DFT results

At the PBEsol level, a neutral vacant Si site (site 6 of 7) in ordered Sn0.0625Si0.4375Ge0.5 (space group P1) (supercell size: 32 atoms, reference: pure elements) (remark: doubtful: it includes the strain energy of another functional's geometry) shows a formation energy of 1.93 eV.

At the PBE+D3(BJ) level, a neutral Te vacancy (site 1 of 3) in Sb2As2Se3Te3 (space group Cm) (30-atom cell, from the pure elements) shows a formation energy of 1.83 eV.

At the MACE-MPA-0 (machine-learned potential) level, neutral In on the As site (site 2 of 7) in In2Ga5As7 (space group P1) (supercell size: 28 atoms, reference: pure elements) shows a formation energy of 1.58 eV.

At the LDA level, a neutral Se vacancy in β-InSe (space group P63/mmc) (under +1.5% of biaxial strain in the (0001) plane, 32-atom cell, In-rich) (remark: doubtful: it includes the strain energy of another functional's geometry) shows a formation energy of 1.71 eV.

According to PBEsol, neutral interstitial Li in t-hafnium oxide (24-atom supercell, O-rich conditions) has a formation energy of 2.22 eV.

According to LAK, a neutral vacant La site in LaSi2TaO8 (space group I-4m2) (supercell size: 48 atoms, reference: pure elements) (remark: doubtful: it includes the strain energy of another functional's geometry) has a formation energy of 15.17 eV.

At the r2SCAN+rVV10 level, neutral Se on the Zr site in ZrSSe (space group P6_3mc) (supercell size: 24 atoms, reference: pure elements) (remark: doubtful: it includes the strain energy of another functional's geometry) shows a formation energy of 5.43 eV.

According to PET-OMat-S+D3(BJ) (machine-learned potential), a neutral vacant Se site (site 6 of 7) in ordered GaSe0.875S0.125 (space group P1) (supercell size: 32 atoms, reference: pure elements) has a formation energy of 2.82 eV.

At the WC level, neutral Ga on the Ti site in GaTiTaO6 (space group P4_2nm) (supercell size: 36 atoms, reference: pure elements) (remark: doubtful: it includes the strain energy of another functional's geometry) shows a formation energy of 5.58 eV.

According to r2SCAN, a neutral vacant Cs site in vacancy-ordered double perovskite cesium platinum iodide (supercell size: 36 atoms, reference: pure elements) (remark: doubtful: it includes the strain energy of another functional's geometry) has a formation energy of 4.56 eV.

According to MACE-MPA-0 (machine-learned potential), neutral S on the Se site in ordered HfS1.5Se0.5 (space group P3m1) (supercell size: 24 atoms, reference: pure elements) (remark: doubtful: it includes the strain energy of another functional's geometry) has a formation energy of -0.29 eV.

At the MACE-MPA-0 (machine-learned potential) level, a neutral vacant Se site in ordered ZnSe0.25Te0.75 (space group P-4m2) (supercell size: 32 atoms, reference: pure elements) shows a formation energy of 3.12 eV.